- Si: silicon with 1 C and 2 In added, and 2 Si removed, structure 103e9d: PBEsol E − E_initial -0.03 eV
- SiO2: α-quartz with 3 O added, in charge state −2, structure 138e6a: r²SCAN E − E_initial -0.59 eV
- CdTe: CdTe with 2 Cl added and 3 Te removed, in charge state +2, structure e7507c: PBEsol E − E_initial 0.16 eV
- ZrO2: monoclinic ZrO2 with 1 N, 1 Ti and 1 H added, and 1 Zr removed, in charge state −2, structure 86ade6: PBEsol E − E_initial -2.29 eV